Compound	Case	Method	Remark	Energy relative to the wurtzite-type (B4) structure [meV per formula unit]
zinc and titanium co-doped GaN, hexagonal BN-like polymorph with planarity enforced, 4.17% and 4.17% of cation sites respectively	stress-free, one quasi-random Ga44Zn2Ti2N48 cell	PBEsol	not checked against measurements	414.3
NaCl-type AlN with In substituting 8.33% of the cations	stress-free, one quasi-random Al44In4N48 cell	HSE06 on r2SCAN+rVV10 geometries	the same calculation in r2SCAN+rVV10 missed its lab check	395.3